Simulation summary

the gas-phase reaction Se(NEt2)2 + H2O → Se(NEt2)(OH) + HNEt2 / r2SCAN-D4//PBE0-D3(BJ) (remark: not checked against measurements; the barrier from the reactants' complex may be much higher) / activation enthalpy at 298 K (one step, from separated reactants): 90.1 kJ/mol
the gas-phase reaction MoO3 → MoO2 + O / a collision-limit estimate on r2SCAN-D4//PBE0-D3(BJ) with Lindemann falloff (remark: not checked against measurements) / log10 of an upper bound on the rate constant in s⁻¹ (300 °C, in 100 Pa of N2): -40.1
a-In–Ga–Zn–O with cation ratio In:Ga:Zn = 3:1:2, O atom (bonded to 2 In and 1 Ga; 2.43 Å from the defect) at an O vacancy holding one H (charge -1; as H on metal; the missing O was bonded to 2 In, 1 Ga and 1 Zn; nearest metals Zn at 1.9 Å, Ga at 2.0 Å, In at 2.1 Å, In at 2.4 Å and Ga at 3.4 Å) / HSE06 on r2SCAN geometries (remark: such values missed their lab check; a learned potential made the glass; it may ionize in a larger cell; metals trap two of the electrons, and in HSE06 such forms are almost never as stable as charge +1) / quadrupole coupling C_Q of ¹⁷O: 5.41 MHz
hydroxylated (-111) surface of monoclinic HfO2, bearing 2.3 terminal and 2.3 bridging OH groups per square nanometre, reaction OH* + aniline → NHPh* + H2O (surface group's replacement), surface cell area 1.31 nm² / RPBE//r2SCAN+rVV10 (remark: not checked against measurements) / adsorption energy before reaction (negative if bound): -0.39 eV / reaction energy (from the separated reactants to the separated products): 0.74 eV / reaction energy (from the separated reactants to the separated products, at the best site found): 1.00 eV / reaction energy (from the separated reactants to the adsorbed products, before desorption): 0.27 eV / desorption energy of the gaseous product: 0.47 eV
gas-phase reaction Fe(dmap)3 + H2O → Fe(OH)(dmap)2 + Hdmap, dmap: 1-dimethylamino-2-propoxo / PBE0-D3(BJ) / magnitude of the transition state's imaginary frequency: 760 cm-1 / O-H distance in the transition state (breaking bond): 1.181 Å / Fe-O distance in the transition state (breaking bond): 2.214 Å / O-H distance in the transition state (forming bond): 1.211 Å / Fe-O distance in the transition state (forming bond): 2.087 Å
Al (Fm-3m, no. 225), Mo_Al + N_i defect complex, pair at 2.12 Å in a cell of 108 lattice sites, no bridging host atoms, 3 Al in the first shell of N / PBEsol on rescaled r2SCAN geometries (remark: not checked against measurements; takes r2SCAN's k-mesh correction, which is too large for this functional; the interaction reaches far, so further shells and periodic images may matter) / binding energy (positive if they attract): -0.689 eV
the gas-phase reaction ZrMeCl3 → ZrCl3 + Me / a collision-limit estimate on ωB97M-V//PBE0-D3(BJ) (remark: not checked against measurements) / log10 of an upper bound on the high-pressure rate constant in s⁻¹ (200 °C): -14.7 / log10 of an upper bound on the high-pressure rate constant in s⁻¹ (300 °C): -9.1 / log10 of an upper bound on the high-pressure rate constant in s⁻¹ (400 °C): -5.2
Cu2O(100) with bridging OH at an areal density of 5.6/nm², standing in for copper's native oxide, reaction O-H* + MoCl5 → O-MoCl4* + HCl at a full inhibitor layer of aniline (bound by aniline + OH* → C6H6N* + H2O; 4.2 per nm²), less one molecule per cell,, 1.43 nm² surface unit cell / r2SCAN+rVV10 (remark: not checked against measurements; an unconfirmed saddle; the adsorbed precursor is ionized, so this holds only at about one per cell) / activation barrier (from the adsorbed state): 1.14 eV
a-InGaZnO4 model prepared by cooling at 3 K/ps, O atom (bonded to 1 In, 2 Ga and 1 Zn; to 1 In, 1 Ga and 1 Zn without the defect; 2.48 Å from the defect) at an O vacancy holding two H (charge 0; as two H on metals; the missing O was bonded to 3 Ga; nearest metals Ga at 1.6 Å, Ga at 2.1 Å, Ga at 2.8 Å, Ga at 2.9 Å and Zn at 3.3 Å) / DFT-r2SCAN (remark: not checked against measurements; a learned potential made the glass; includes a lasting rearrangement of the glass; with the core hole its sign may differ) / initial-state O 1s binding-energy shift (relative to its element's mean in the defect-free film): -0.02 eV / initial-state O 1s binding-energy shift (relative to the same atom without the defect): -0.20 eV
gaseous n-C3F7OCH3, name: heptafluoropropyl methyl ether / ωB97M-V//ωB97X-D3(BJ) / change in the cation's energy on relaxing from the neutral's geometry (the cation is in loosely held pieces): -1.16 eV
ZrO2 (P42/nmc, no. 137), Ir dopant on a Zr site (Ir_{Zr}), under the most favourable growth conditions for the dopant, Δμ_Ir = -0.66 eV and Δμ_Zr = -8.96 eV relative to the elemental phases / r2SCAN with HSE06 band edges (remark: an unsure finite-size correction; not checked against measurements) / formation energy with Fermi level at valence band top (charge +7): -7.88 eV
AlH2Br adsorbate on Al3Ti(110), Al-terminated / rev-vdW-DF2 (remark: this method missed its lab check on binding energies) / harmonic free energy of adsorption at 10 Pa (200 °C): -0.63 eV / harmonic free energy of adsorption at 10 Pa (300 °C): -0.37 eV / harmonic free energy of adsorption at 10 Pa (400 °C): -0.11 eV
methylated amorphous SiO2 with 2.8 Si-CH3/nm² and 1.4 OH/nm² (model of SiOCH), reaction O-[C10H23Si]* + Ru(EtCp)2 → O-Ru(EtCp)* + [C10H23Si]EtCp (Ru(EtCp)2 = bis(ethylcyclopentadienyl)ruthenium) at a full inhibitor layer of (dimethylamino)dimethyl(octyl)silane (bound by SiMe2(nOct)(NMe2) + H* → SiC10H23* + C2H7N; 0.7 per nm²), at a gas pressure of 10 Pa, in a 1.45 nm² simulation cell / transition-state theory on r2SCAN+rVV10 (remark: not checked against measurements; a higher saddle may lie on the way; from a constrained structure, not a true saddle; one patch of a glass that a learned potential made; the slab may have a lower form; with estimated vibrations) / log10 of the net rate per site in s⁻¹, ignoring competing reactions (150 °C): -40.5 / log10 of the net rate per site in s⁻¹, ignoring competing reactions (250 °C): -31.8 / log10 of the net rate per site in s⁻¹, ignoring competing reactions (350 °C): -26.0
ferroelectric NbLiO3 (R3c, no. 161), Mg interstitial (Mg_{i}) / DD-RSH-CAM (remark: the guest may have taken a host atom's site) / distance from the Mg atom to its nearest neighbour, O (charge +2): 2.04 Å / distance from the Mg atom to its nearest neighbour, O (charge +1): 2.05 Å
β-phase ZrF4(100) with a single added ZrF4 unit, ligand transfer F* + SiCl4 → Cl* + SiFCl3, which hands Cl to the added Zr atom (originally bonded to 6 F), surface unit cell of 1.54 nm² / transition-state theory on RPBE//r2SCAN+rVV10 (remark: r2SCAN+rVV10 missed its lab check on barriers) / log10 of the rate of crossing the barrier in s⁻¹ (from the gas at 1 Torr, per free site, 150 °C): -13.2 / log10 of the rate of crossing the barrier in s⁻¹ (from the gas at 1 Torr, per free site, 250 °C): -10.6 / log10 of the rate of crossing the barrier in s⁻¹ (from the gas at 1 Torr, per free site, 350 °C): -8.9
the aqueous cleavage of the Ge-H bond of GeH(GeH3)F-H (a cluster model of germanium) by water, 3 further explicit waters, in pure water, associative path / LC-ωPBE-D3(BJ)/SMD//B3LYP-D4 (remark: this method missed its lab check; no saddle was found, so a constrained structure stands in for it) / Gibbs energy of the first transition state relative to the separated reactants (Ge-O forms, 25 °C): 22.0 kJ/mol
gas-phase dissociative ionization e⁻ + NHMe → CH3 + NH⁺ + 2 e⁻, parent molecule: methylaminyl radical / B2GP-PLYP-D3(BJ)//ωB97X-D3(BJ) (remark: not checked against measurements; a ground state's spin is unsure) / thermochemical threshold energy at 0 K: 16.75 eV
oxygen vacancy (V_O) in amorphous indium gallium oxide with In:Ga = 1:5, number of atoms: 180, sample index: 5 / DD-PBE0 + transition-state theory with r2SCAN prefactors (remark: a learned potential made the glass; not checked against measurements) / log10 of the defect's diffusivity in cm²/s (at 100 °C, Fermi level at the conduction band minimum, with trapping at charge 0): -39.8 / log10 of the defect's diffusivity in cm²/s (at 200 °C, Fermi level at the conduction band minimum, with trapping at charge 0): -31.4 / log10 of the defect's diffusivity in cm²/s (at 300 °C, Fermi level at the conduction band minimum, with trapping at charge 0): -25.9 / log10 of the defect's diffusivity in cm²/s (at 400 °C, Fermi level at the conduction band minimum, with trapping at charge 0): -22.1
gas-phase reaction GaCl3(PMe3) → GaCl3 + PMe3 / PBE0-D3(BJ) / Ga-P distance to the leaving ligand in the reactant: 2.375 Å / total Wiberg-Mayer bond order to the leaving ligand: 0.66 / relaxed force constant of the bond that breaks: 122 N/m / Bader charge on the leaving ligand in the reactant: 0.34 e / electronic dissociation energy to unrelaxed fragments: 228 kJ/mol
gaseous CoCl2(PH3) / ωB97M-V//PBE0-D3(BJ) / ground-state spin multiplicity: 4
AbA/CaC/AcA/CbC/BcB-stacked 5-layer MoS2, stacking written from the bottom layer up, anion sites capitalized / optB86b-vdW (remark: not checked against measurements) / valence band maximum relative to the vacuum above: -5.545 eV / conduction band minimum relative to the vacuum above: -4.573 eV
O2 adsorbate on Ru(0001) precovered with acetylacetonate (acac) at an areal density of 1.9 nm⁻², 1.59 nm² cell, acac: acetylacetonate / optB88-vdW//rev-vdW-DF2 (remark: the same calculation in rev-vdW-DF2 missed its lab check on clean surfaces; an adsorbed state may be short-lived) / adsorption energy (negative if bound): -2.54 eV
amorphous Al2O3 with 7.2 OH per nm², surface Al atom (bonded to 5 O, and to F of the adsorbate; 3.5 Å below the adsorbate-free surface's top heavy atom) beside intact adsorbed ClF3, coverage 0.90 per nm² / r2SCAN ΔSCF on r2SCAN+rVV10 geometries (remark: its lab check passed, but had no case like this; one small patch, and a learned potential made the glass; the surface is metastable, as it has a lower form; at best metastable, as a reacted form is lower) / core-level Al 2p3/2 binding-energy shift (relative to the substrate's own line): 0.10 eV / initial-state part of the Al 2p3/2 shift (relative to the substrate's own line): 0.03 eV / final-state (screening) part of the Al 2p3/2 shift (relative to the substrate's own line): 0.07 eV
TiC(100)-supported Ru_6 cluster (bare support), not reacted with the substrate / DFT-PBEsol (remark: the same calculation in r2SCAN+rVV10 missed its lab check) / energy of the heaped or upright form less the flat-lying form: 2.21 eV
cleavage of the Si–H bond in the SiGe cluster model Si(GeH3)2F–H by HF in aqueous solution, with 3 extra explicit water molecules and 1 M etchant, via an associative route / r2SCAN-D4/SMD//B3LYP-D4 (remark: this method missed its lab check; the change with temperature is unreliable) / log10 of the Eyring rate per bond in s⁻¹ (80 °C, 1 mol/L of etchant): 4.7
isomerization of the cyclic adsorbate cyclo[CCCCHCHCH]* to ring-opened CCHCHCHCC* on Ir(211) / r2SCAN+rVV10//rev-vdW-DF2 (remark: not checked against measurements) / reaction energy (each species adsorbed separately): -0.47 eV
indium gallium oxide (amorphous, 3 In per 1 Ga), O atom (bonded to 4 In; 3.75 Å from the defect) at an O vacancy holding two H (charge 0; as two H on metals; the missing O was bonded to 1 In and 2 Ga; nearest metals Ga at 1.8 Å, In at 2.2 Å, Ga at 2.5 Å, Ga at 2.9 Å and Ga at 3.5 Å) / HSE06 on r2SCAN geometries (remark: such values missed their lab check; a learned potential made the glass) / quadrupole coupling C_Q of ¹⁷O: 3.84 MHz
indium gallium oxide (amorphous, 1 In per 1 Ga), O atom (of those within 4 Å) whose 1s level changes most at an O vacancy (charge +2) / r2SCAN with half a core hole (remark: such values missed their lab check; a learned potential made the glass; some sites include a lasting rearrangement of the glass) / shift of the onset of the O K-edge absorption (relative to the same atom without the defect, mean over 16 sites): -0.25 eV / shift of the onset of the O K-edge absorption (relative to the same atom without the defect, lowest of 16 sites): -1.17 eV / shift of the onset of the O K-edge absorption (relative to the same atom without the defect, highest of 16 sites): 0.51 eV / scatter (1σ) of the shift of the onset of the O K-edge absorption (over 16 sites): 0.50 eV / shift of the onset of the O K-edge absorption (relative to the same atom without the defect, mean over the 4 sites where it's bonded to 2 In and 1 Ga): -0.49 eV / shift of the onset of the O K-edge absorption (relative to the same atom without the defect, mean over the 6 sites where it's bonded to 1 In and 2 Ga): -0.38 eV
Mn_6 cluster on the clean Ti-terminated TiN(111) surface, lowest total energy among the structures sampled, no cluster-surface reaction / RPBE (remark: the same calculation in r2SCAN+rVV10 missed its lab check; a larger cell may hold a lower, longer shape; the slab's magnetism may be an artefact) / binding energy per atom against free atoms (positive if bound): 3.05 eV / energy to split into adsorbed clusters of 4 and 2 atoms: 0.97 eV / energy to split into adsorbed clusters of 3 and 3 atoms: 0.50 eV
Co substituting for Si at the coincidence interface of Si-terminated CoSi2(111) with bcc Ta(110), one antisite atom per 1.22 nm², matched at 5:8 surface cells, rotated by 24.7°, Ta strained by 0.5% and -1.5% / DFT-r2SCAN (remark: not checked against measurements; an idealized interface, with no sites tried inside the Ta; the conductor would break within itself first) / free-surface segregation energy from a substitutional site in bulk CoSi2 (negative if bound) (antisite atom on the CoSi2 fracture surface): -0.99 eV
exchange reaction SiH2Cl2(g) + Zn(C2H5)2(g) → SiH2ClCH2CH3(g) + Zn(C2H5)Cl(g) / ωB97X-D3(BJ) / Si-Cl distance (reacting bond in the first reactant): 2.04 Å / Si-Cl Mayer bond order (reacting bond in the first reactant): 1.18 / Hirshfeld charge on the Si in the first reactant: 0.35 e / Zn-C distance (reacting bond in the second reactant): 1.96 Å / Zn-C Mayer bond order (reacting bond in the second reactant): 0.97 / Hirshfeld charge on the Zn in the second reactant: 0.48 e
Mo(C6H6)(a) → Mo(a) + C6H6(a) on the (112) face of tetragonal MoSi2 terminated by Si / RPBE//rev-vdW-DF2 (remark: only an estimate, as no saddle converged) / activation barrier from the adsorbed reactant: 1.72 eV